Calculated properties

[optB86b-vdW] Zr3Nb2MoN6 (P-6m2): density of states within about 0.4 eV of the Fermi energy = 0.452 states/eV per atom
[DFT (PBEsol)] Ta2WMo (Fm-3m), neutral W-on-Mo antisite, 32-atom cell: density of states within about 0.4 eV of the Fermi energy = 0.716 states/eV per atom
[DFT (r2SCAN)] Pt5Pd7 (Cm): density of states within about 0.4 eV of the Fermi energy = 1.562 states/eV per atom
[DFT (r2SCAN)] VAu (P4/nmm), neutral O(i) defect, 32-atom supercell: density of states within about 0.4 eV of the Fermi energy = 0.937 states/eV per atom
[HISS] MgScCo4B4 (P4/mmm), neutral V(B) defect (site 1 of 2), 40-atom supercell: density of states within about 0.4 eV of the Fermi energy = 0.213 states/eV per atom
[DFT (PBEsol)] WRu4Al3 (I4/mmm), Ga(Al) defect (site 1 of 2), site fraction 1/12: density of states within about 0.4 eV of the Fermi energy = 0.383 states/eV per atom
[DFT-LDA] Nb3Au (P4/mmm), Cd(Au) defect, site fraction 1/8: density of states within about 0.4 eV of the Fermi energy = 0.898 states/eV per atom
[TM] YPdGa2Al4 (P4/mmm): density of states within about 0.4 eV of the Fermi energy = 0.219 states/eV per atom
[DFT (r2SCAN)] Sc2TaNbPd12 (I4/mmm): density of states within about 0.4 eV of the Fermi energy = 0.445 states/eV per atom, energy of mixing ΔE_mix (reference states: ScNbPd6 and ScTaPd6, both in space group P4/mmm) = -0.747 meV atom⁻¹
[DFT (PBEsol)] Ti3MnRh2 (P4/mmm): density of states within about 0.4 eV of the Fermi energy = 0.781 states/eV per atom
[HSE12s] γ-TiAl (P4/mmm), Mg(Al) defect, with 25% magnesium: density of states within about 0.4 eV of the Fermi energy = 0.653 states/eV per atom
[DFT (r2SCAN)] Nb16ZrV (C2/m): density of states within about 0.4 eV of the Fermi energy = 1.417 states/eV per atom, energy of mixing ΔE_mix (reference states: Nb8V and Nb8Zr, both in space group I4/mmm) = 12.96 meV atom⁻¹
[hybrid DFT (HSE06)] Pd13Si2 (P-1), Ge substituting for Si, 1 in 4: density of states within about 0.4 eV of the Fermi energy = 0.471 states/eV per atom
[DFT (PBEsol)] HfZrCSb (P-3m1), neutral C(i) defect, 32-atom supercell: density of states within about 0.4 eV of the Fermi energy = 0.424 states/eV per atom
[hybrid DFT (HSE06)] FeCo2S4 (I41/amd), neutral Fe-on-Co antisite, 28-atom cell: density of states within about 0.4 eV of the Fermi energy = 0.372 states/eV per atom
[BEEF-vdW] Fe4Pt3Ni2 (C2/m): density of states within about 0.4 eV of the Fermi energy = 0.805 states/eV per atom, spin polarisation near the Fermi level = -44.55 %, maximum local spin moment = 2.825 μB
[rMS-RPBEl] Pt5Cu3 (R-3m), neutral V(Pt) defect (site 2 of 3), 32-atom supercell: density of states within about 0.4 eV of the Fermi energy = 0.735 states/eV per atom
[DFT (r2SCAN)] Sc2NiAl8 (P4/mmm), Zr(Sc) defect, site fraction 1/8: density of states within about 0.4 eV of the Fermi energy = 0.304 states/eV per atom
[DFT-LDA] ordered Sn0.125Ge0.75Si0.125 (Cm), B(Si) defect, site fraction 1/4: density of states within about 0.4 eV of the Fermi energy = 0.114 states/eV per atom
[HISS] Ti2MnIr2NiAl2 (P-4m2), Au(Ir) defect (site 1 of 2), site fraction 1/8: density of states within about 0.4 eV of the Fermi energy = 0.208 states/eV per atom
[TM] Zr6TiBi2 (P-62m), Hf(Zr) defect (14-fold site), with 16.7% hafnium: density of states within about 0.4 eV of the Fermi energy = 0.774 states/eV per atom
[DFT (r2SCAN)] SrPdAuAsBi (P4/nmm): density of states within about 0.4 eV of the Fermi energy = 0.415 states/eV per atom
[LDA (VWN)] V2Te (P4/nmm), S(Te) defect, site fraction 1/8: density of states within about 0.4 eV of the Fermi energy = 0.846 states/eV per atom
[AM05] NbGe2 (P3212), Bi(Ge) defect, site fraction 1/18: density of states within about 0.4 eV of the Fermi energy = 0.374 states/eV per atom
[sX-LDA] Ta3Si5C8 (P3m1): density of states within about 0.4 eV of the Fermi energy = 0.276 states/eV per atom
[DFT (PBEsol)] Ag2CuSnSe4 (I-4): density of states within about 0.4 eV of the Fermi energy = 0.502 states/eV per atom
[HSEsol] Pt3NiCuAl7 (Amm2), neutral V(Al) defect (site 2 of 5), 24-atom supercell: density of states within about 0.4 eV of the Fermi energy = 0.334 states/eV per atom
[hybrid DFT (HSE06)] FeAl5 (I4/mcm): density of states within about 0.4 eV of the Fermi energy = 0.432 states/eV per atom
[optB86b-vdW] TaV2Ge6 (C222): density of states within about 0.4 eV of the Fermi energy = 0.461 states/eV per atom
[DFT (PBEsol)] CaPtZnAl2 (I4mm), neutral V(Al) defect, 25-atom supercell: density of states within about 0.4 eV of the Fermi energy = 0.484 states/eV per atom
[DFT (r2SCAN)] Au6Cu5 (Immm): density of states within about 0.4 eV of the Fermi energy = 0.283 states/eV per atom
[r2SCAN+SOC] W2N (P63/mmc): density of states within about 0.4 eV of the Fermi energy = 0.483 states/eV per atom